Simulation summary

one F atom replacing one O atom in amorphous Ga-Zn oxide (Ga:Zn atomic ratio 1:1), at an O site originally bonded to Ga at 1.85 Å, Ga at 1.89 Å, Zn at 2.12 Å, Zn at 2.25 Å
functional: HSE06 (relaxed in HSE06)
remark: a learned potential made the glass; not checked against measurements; one site in one model
reaction energy of filling the O vacancy (negative if favourable) (from ½F2, charge 0 when empty and +1 when filled, Fermi level at the conduction band minimum): -3.97 eV
reaction energy of filling the O vacancy (negative if favourable) (from ½F2, charge +2 when empty and +1 when filled, Fermi level at the conduction band minimum): -5.04 eV

one Cl atom replacing one O atom in amorphous Ga-Zn oxide (Ga:Zn atomic ratio 1:5), mean over sites
functional: r²SCAN
remark: a learned potential made the glass; not checked against measurements
reaction energy of filling the O vacancy (negative if favourable) (from ½Cl2, charge 0 when empty and +1 when filled, Fermi level at the conduction band minimum): -2.35 eV
reaction energy of filling the O vacancy (negative if favourable) (from ½Cl2, charge +2 when empty and +1 when filled, Fermi level at the conduction band minimum): -2.75 eV

one Cl atom replacing one O atom in amorphous In-Ga oxide (In:Ga atomic ratio 3:1), at an O site originally bonded to Ga at 1.89 Å, Ga at 1.98 Å, In at 2.15 Å, In at 2.45 Å
functional: r²SCAN
remark: a learned potential made the glass; not checked against measurements; one site in one model; includes a lasting rearrangement of the glass
reaction energy of filling the O vacancy (negative if favourable) (from ½Cl2, charge +2 when empty and +1 when filled, Fermi level at the conduction band minimum): -0.59 eV

one N atom replacing one O atom in amorphous Ga-Zn oxide (Ga:Zn atomic ratio 2:1), mean over sites
functional: r²SCAN
remark: a learned potential made the glass; not checked against measurements, and a related check on crystals missed
reaction energy of filling the O vacancy (negative if favourable) (from ½N2, charge 0 when empty and -1 when filled, Fermi level at the conduction band minimum): -0.53 eV
reaction energy of filling the O vacancy (negative if favourable) (from ½N2, charge +2 when empty and -1 when filled, Fermi level at the conduction band minimum): -1.01 eV